First-principles data

Q: What does PBE0 give for RbOH in Pnma?
A: The net spin moment is 0.00 μB per atom.

Task: estimate the DFT (PBE) result for Cu2GaZr in Fm-3m.
Answer: net spin moment 0.00 μB per atom

Q: What does r2SCAN+rVV10 give for cubic antiperovskite AsNSr3?
A: The net spin moment is 0.00 μB per atom.

Q: What does r2SCAN meta-GGA give for B6La in Pm-3m?
A: The net spin moment is 0.00 μB per atom.

Q: What does r2SCAN+rVV10 give for Cu3TaTe4 in P-43m?
A: The net spin moment is 0.00 μB per atom.

Task: estimate the r2SCAN+rVV10 result for elpasolite Cl6Cs2LiY in Fm-3m.
Answer: net spin moment 0.00 μB per atom

Q: What does r2SCAN+rVV10 give for CdI3Pb in P-3m1?
A: The net spin moment is 0.00 μB per atom.

Task: estimate the BEEF-vdW result for Ba5Nb2O10 in C2.
Answer: net spin moment 0.00 μB per atom

Q: What does r2SCAN+rVV10 give for BaN2Sn2 in P-3m1?
A: The net spin moment is 0.00 μB per atom.

Task: estimate the r2SCAN+rVV10 result for Te2At in P4/nmm.
Answer: net spin moment 0.00 μB per atom

Task: estimate the r2SCAN meta-GGA result for GdPt2In in P63/mmc (remark: the magnetic order is undecided).
Answer: net spin moment 1.80 μB per atom

Q: What does r2SCAN meta-GGA give for double perovskite Ba2InO6Sb?
A: The net spin moment is 0.00 μB per atom.

Q: What does r2SCAN+U give for CaNiTeO6 in P312?
A: The net spin moment is 0.00 μB per atom.

Q: What does r2SCAN meta-GGA give for CaF6Th in P-6m2?
A: The net spin moment is 0.00 μB per atom.

Task: estimate the r2SCAN meta-GGA result for CuLi3O2 in R32.
Answer: net spin moment 0.00 μB per atom

Q: What does r2SCAN meta-GGA give for In3Pd2Sn in C2/m?
A: The net spin moment is 0.00 μB per atom.

Task: estimate the r2SCAN meta-GGA result for AgZn2InTe4 in I-42m.
Answer: net spin moment 0.00 μB per atom

Task: estimate the r2SCAN+rVV10 result for Ca2PCl in R-3m.
Answer: net spin moment 0.00 μB per atom

Q: What does r2SCAN meta-GGA give for Cu3S4Zn2 in Pm?
A: The net spin moment is 0.00 μB per atom.

Q: What does r2SCAN+rVV10 give for N2W in P-6m2?
A: The net spin moment is 0.00 μB per atom.

Task: estimate the r2SCAN meta-GGA result for Cu3Pt5Zn2 in R-3m.
Answer: net spin moment 0.00 μB per atom

Q: What does r2SCAN meta-GGA give for B4Ir4Pu in P42/n?
A: The net spin moment is 0.00 μB per atom.

Q: What does r2SCAN meta-GGA give for Ag3IBr2 in Immm?
A: The net spin moment is 0.00 μB per atom.

Q: What does r2SCAN+rVV10 give for ClOTh in R-3m?
A: The net spin moment is 0.00 μB per atom.